Computed values

amorphous WO3 with 4.1 OH per nm² (a model of tungsten's native oxide), carrying the product of O-H* + Mo(MeCp)(CO)2(NO) → O-Mo(CO)2(NO)* + MeCpH, reaction Mo(CO)2(NO)* + H2 → Mo(CO)(NO)(H2)* + CO, 1.46 nm² cell; optB88-vdW//r2SCAN+rVV10 (remark: not checked against measurements; an approximate top, which may be no true saddle; one patch of a glass that a learned potential made; the precursor's own reaction is doubtful); transition-state energy (relative to the separated reactants): 1.11 eV
bare WC(0001), ending in W, tetrakis(dimethylamido)hafnium adsorbed on a full inhibitor layer of aniline (bound by aniline → C6H6N* + ½ H2; 3.4 per nm²), less one molecule per cell,, 0.88 nm² cell; transition-state theory on r2SCAN+rVV10 (remark: not checked against measurements; crowded by its periodic images; the layer has a lower form; with estimated vibrations); Arrhenius activation energy of molecular desorption (250 °C): 1.10 eV; log10 of the prefactor of molecular desorption in s⁻¹ (250 °C): 19.1; log10 of the rate constant of molecular desorption in s⁻¹ (150 °C): 6.0; log10 of the rate constant of molecular desorption in s⁻¹ (250 °C): 8.5; log10 of the rate constant of molecular desorption in s⁻¹ (350 °C): 10.2
TiN(111) capped by 1 ML O in the next-layer N positions, with one in three O bearing H, reaction O-[C6H11]* + Hf(NMe2)4 → O-Hf(NMe2)3* + [C6H11]NMe2 (Hf(NMe2)4 = tetrakis(dimethylamido)hafnium) at a full inhibitor layer of 3-hexyne (bound by hexyne + H* → C6H11*; 3.1 per nm²), less one molecule per cell,, 1.62 nm² cell, gas at 10 Pa; transition-state theory on optB88-vdW//r2SCAN+rVV10 (remark: not checked against measurements; a surface atom is drawn up, over an unknown barrier; from a constrained structure, not a true saddle; other bonds change too; the final products' energy is unknown; with estimated vibrations); log10 of the net rate per site in s⁻¹, ignoring competing reactions (150 °C): -36.2; log10 of the net rate per site in s⁻¹, ignoring competing reactions (250 °C): -30.3; log10 of the net rate per site in s⁻¹, ignoring competing reactions (350 °C): -26.3
amorphous HfO2 with 6.7 OH per nm², full inhibitor layer of (dimethylamino)dimethyl(3,3,3-trifluoropropyl)silane (bound by SiMe2(C2H4CF3)(NMe2) + H* → SiC5H10F3* + C2H7N), 1.19 nm² cell, 1.7 molecules per nm²; rev-vdW-DF2//r2SCAN+rVV10 (remark: r2SCAN+rVV10 missed its lab check on layers' densities and losses; one patch of a glass that a learned potential made); mean reaction energy per molecule: -1.07 eV